When monoclinic Ba$_3$WO$_6$ in P2$_1$/c is calculated with r²SCANh, the theoretical least direct gap is 4.21 eV and the density is 6.81 g/cm³. We ran r²SCAN+rVV10 on monoclinic Sn$_3$O$_2$F$_2$ in P2$_1$/c and found that its theoretical least direct gap is 0.96 eV. When Mg2Cd3TeS4 in I-4m2 is calculated with HSE06, the theoretical least direct gap is 1.91 eV. We ran HSE06 on monoclinic ordered Mg$_{0.5}$Cd$_{0.5}$BeS$_2$ in Pc and found that its theoretical least direct gap is 4.21 eV. We ran r2SCAN on Sc2Zr2GeS8 in C2/m and found that its theoretical least direct gap is 1.05 eV. When BiMg2ScO6 in R3 is calculated with HSE06, the theoretical least direct gap is 3.28 eV. We ran r²SCAN+rVV10 on hexagonal SrCd$_2$As$_2$ in P6$_3$/mmc and found that its theoretical least direct gap is 0.23 eV. When orthorhombic CaTi$_2$O$_5$ in Cmcm is calculated with r2SCAN, the theoretical least direct gap is 3.25 eV.